bare copper(111), reaction HfCl4 → HfCl3* + Cl* at a full inhibitor layer of diethyl sulfide (bound by Et2S → C4H9S* + ½ H2; 2.7 per nm²), in-plane cell area 1.48 nm² by r2SCAN+rVV10 (remark: the inhibitors move aside, over an unknown barrier) => Bader charge of the reacting Cu atom at the transition state 0.00 e, Bader charge of the reacting Hf atom at the transition state 2.19 e, Bader charge of the reacting Cl atom at the transition state -0.59 e